First-principles data

Sn3Ge3Se5Te (P3m1), Sb substituting for Sn (site 2 of 3), 1 in 9
functional: SevenNet-0 (machine-learned potential)
ΔE_sub: 0.58 eV

Cu2GeTe3 (Cc), Bi substituting for Ge, 1 in 6
functional: r2SCAN+SOC
D(E) averaged from about 0.4 eV below to about 0.4 eV above E_F: 0.258 states/eV per atom

Cs3KH4S2Se2 (#1)
functional: PBEsol
volume per atom: 29.4 Å³ per atom

Hg2Zn3S4Se (Cm), (010) surface, 7.9 Å film
functional: PET-MAD-S 1.6+D3(BJ) (machine-learned potential)
surface energy per unit area: 0.49 J/m2